Calculated properties

We ran r2SCAN on Al at infinite dilution in Heusler Rh₂CuSn (remark: it replaces Cu) and found that its enthalpy of solution at saturation is -0.15 eV and its volume difference relative to the pure host is 1.5 Å³ per solute atom.
When dilute B-site O (O(B)) in orthorhombic Ni₃B (Pnma, #62) is calculated with r2SCAN, the enthalpy of solution at saturation is 3.72 eV and the volume difference relative to the pure host is 3.4 Å³ per solute atom.
When Mn at infinite dilution in tetragonal CoGa₃ (P4₂/mnm, #136) is calculated with r2SCAN (remark: it replaces Co), the enthalpy of solution at saturation is 0.26 eV, the volume difference relative to the pure host is 4.5 Å³ per solute atom and the solute magnetic moment is 1.3 Bohr magnetons.
When Si at infinite dilution in monoclinic Sc₅S₆ (C2/m, #12) is calculated with r2SCAN (remark: it replaces S), the enthalpy of solution at saturation is 0.73 eV and the volume difference relative to the pure host is 6.2 Å³ per solute atom.
When dilute C-site O (O(C)) in orthorhombic GdRu₂SiC (Cmcm, #63) is calculated with r2SCAN, the enthalpy of solution at saturation is 2.57 eV and the volume difference relative to the pure host is -0.4 Å³ per solute atom.
We ran r2SCAN on Ga at infinite dilution in rhombohedral Ti₅Si (R32, #155) (remark: it replaces Si) and found that its enthalpy of solution at saturation is -0.18 eV and its volume difference relative to the pure host is 3.1 Å³ per solute atom.
When Mn at infinite dilution in orthorhombic CoPd (Cmcm, #63) is calculated with r2SCAN (remark: it replaces Co), the enthalpy of solution at saturation is 0.55 eV, the volume difference relative to the pure host is 3.5 Å³ per solute atom and the solute magnetic moment is 3.8 Bohr magnetons.
We ran r2SCAN on Al at infinite dilution in orthorhombic Sr₂AuN (Cmcm, #63) (remark: it replaces Sr) and found that its enthalpy of solution at saturation is 1.03 eV and its volume difference relative to the pure host is -22.0 Å³ per solute atom.
We ran r2SCAN on Ga at infinite dilution in orthorhombic Sr₃Al₂Ge₂ (Immm, #71) (remark: it replaces Ge) and found that its enthalpy of solution at saturation is -0.02 eV and its volume difference relative to the pure host is 6.0 Å³ per solute atom.
We ran r2SCAN on Co at infinite dilution in trigonal Ti₃O (P3̄1c, #163) (remark: it replaces Ti) and found that its enthalpy of solution at saturation is 2.13 eV, its volume difference relative to the pure host is -1.5 Å³ per solute atom and its solute magnetic moment is 1.6 Bohr magnetons.
When a dilute Fe solute in Co4Pt5 (I4/mmm) is calculated with r2SCAN (remark: it replaces Co), the enthalpy of solution at saturation is 0.13 eV, the volume difference relative to the pure host is 2.3 Å³ per solute atom and the solute magnetic moment is 3.3 Bohr magnetons.
We ran r2SCAN on Si at infinite dilution in hexagonal Fe₃Sn (remark: it replaces Sn) and found that its enthalpy of solution at saturation is 0.68 eV, its volume difference relative to the pure host is -8.9 Å³ per solute atom and its solute magnetic moment is -0.1 Bohr magnetons.